Calculated properties

Formula	Space group	System	Theory	r_min(H–Be), charge state q = +1 [Å]	H off-site displacement, q = +1 [Å]	r_min(H–Be), charge state q = -1 [Å]	H off-site displacement, q = -1 [Å]
wurtzite BeO	P6_3mc, No. 186	substitutional H impurity at the O site (HO)	DD-RSH-CAM	1.80	0.03	1.37	1.70